DFT results

Task: estimate the HSE06+TS (on r2SCAN+rVV10's structures) result for Ge₂SiH [No. 1] (scheme: MBD-FI, parts: layers).
Answer: exfoliation energy per unit area (HSE06+TS-vdW) 23.1 meV Å⁻²